* tetragonal IrPtPd4Au2 (I4/mmm): hybrid DFT (HSE06) calculated band gap 0.00 eV
* monoclinic Mg4Ag2Au4InPb (P2/m): hybrid DFT (HSE06) calculated band gap 0.00 eV